First-principles data

At the r2SCAN+rVV10 level, N on Te's site in BiSbTe3 (space group P2/m) (an ordered alloy, on the 2n site with 1 Sb + 2 Bi neighbours at a mean 3.04 Å) shows a d_min(N–Sb), q = -1 of 2.08 Å and a displacement of N from the lattice site in charge state -1 of 0.98 Å.